{"formula": "RuAl2", "sg": "Pmmn", "xc": "MS2", "remark": "doubtful: it includes the strain energy of another functional's geometry", "E_form [eV/atom]": -0.24}